Cs2TaNiTe4 in C2/c, (201) surface plane
functional: r2SCAN+rVV10
remark: perhaps lowered by a distortion
E_surf: 0.24 J m-2

BeSnAsP in Cc, Rh_Sn defect
functional: r2SCAN, against HSE06's band edges
depth of the donor charge transition level from the CBM: 1.13 eV
acceptor ionization energy: 0.84 eV
depth of the defect's deepest level from the nearer band edge: 0.55 eV

V2CN in R-3m
functional: r²SCAN
V/N: 8.8 A^3/atom

CuGa5Se8 in C2
functional: r2SCAN+rVV10
bulk modulus: 48 GPa

Ca2Pd3Ge in R-3m
functional: r2SCAN+rVV10
bulk modulus: 104 GPa

CuMn2O6 in P-31m
functional: r2SCAN+U+rVV10
V/N: 9.3 A^3/atom

NiAs-type NiTe
functional: r²SCAN
theoretical density: 8.33 g/cm³
ΔE vs. competing phases: 47 meV per atom
cohesive energy: 3.60 eV per atom
total DOS at the Fermi energy: 0.61 per eV per atom
experiment: density 8.5 g/cm³ (NiAs type, X-ray density, X-ray powder diffraction), cohesive energy 660 kJ/mol (heats of formation)

AlSiP3 in Pnma
functional: r2SCAN+rVV10
rigidity modulus: 69 GPa
elastic modulus (E): 167 GPa

Gd2W2O9 in P21/c
functional: r²SCAN
OH adsorption free energy: 1.72 eV
OER overpotential: 1.30 V
ΔG_O* − ΔG_OH*: 2.53 eV
absolute difference between 1.6 eV and the free energy change of the OH-to-O step: 0.93 eV

TiFe14Ge in Cmmm
functional: r²SCAN
V/N: 12.0 A^3/atom

Fe7Ga in I4/mmm, (001) surface
functional: r²SCAN
r2SCAN-calculated fluorine adsorption energy ΔE_F: -1.426 eV

Zn16HfTi7O32 in C2/m, (22-1) surface plane
functional: r²SCAN
remark: may be polar
E_surf: 1.45 J m-2

beta-NaFeO2-type MgSnN2
functional: r²SCAN
ΔEf: -0.50 eV per atom

Ni2GaS3 in Cc, double counting: fixed, kelvin: 600, wavelength: 633
functional: r2SCAN+DMFT at 600 K with no U on the anions and a fixed double counting
Eg from paramagnetic DMFT optics: 0.0 eV
fraction of incident solar energy absorbed by the flat metal surface in DMFT: 61 %

Mn5Ge in P-3m1
functional: r²SCAN
calculated band-gap energy: 0.00 eV

Pt3Te8 in R-3, (10-10) surface plane
functional: RPBE
remark: relaxed again to a volume 8% larger than its try's
DFT (RPBE) adsorption energy for H*: 0.04 eV
RPBE adsorption energy difference E_ads(H) − E_ads(O): -1.53 eV

SrNb2O4 in Pbcm, (001) surface plane, against: GaN
functional: r²SCAN
ionisation energy I at the semilocal level: 3.17 eV
depth of the conduction band minimum below the vacuum level in semilocal DFT: 1.86 eV

CsZr2(AsO4)3 in R-3c
functional: r²SCAN
depth of the hole polaron level: 2.47 eV
self-trapping energy for holes: 0.915 eV

fergusonite YNbO4 in C2/c
functional: r²SCAN
bulk modulus: 150 GPa

Nb2W3 in I4/mmm
functional: r²SCAN
rigidity modulus: 99 GPa
elastic modulus (E): 262 GPa

Tm2Pt in Pnma
functional: r²SCAN
remark: 4f moments left out
net spin moment: 0.00 μB/atom

ZnTi4N3 in P63/mmc, (10-10) surface plane
functional: r²SCAN
E_surf: 1.78 J m-2

Bi4Zr3O12 in Ccc2
functional: HSE
calculated band-gap energy: 4.05 eV

CoAl3 in C2/m, Al_i defect
functional: r²SCAN
binding energy (BE) of one additional Al atom: 0.19 eV
insertion voltage V_ins (one Al atom added): 0.06 V
volume change on inserting one Al atom: 6.1 Å3
change in the cell's net magnetic moment due to a single aluminum interstitial: 0.00 μB